formula, system, theory, result
"2nd TS of Sn-O scission in SnO₂ wet etching (etchant HF, water solvent, cluster model Sn(OH)₃-OSn(OH)₃)", "3 further explicit waters, etchant at 1 mol/L, a path on which the metal first binds the new group; at this point: Sn-O breaks", ωB97M-V/SMD//B3LYP-D4, Wiberg bond index of the Sn–O bond to the leaving group 0.05; IAO-derived charge of the tin center 2.02 e; IAO charge q(O) of the leaving atom -0.90 e
gas-phase reaction CH3CH(CH3)NH2 → CH3CHNH2 + CH3, -, ωB97M-V//PBE0-D3(BJ), molar reaction enthalpy at 298 K 344.8 kJ mol⁻¹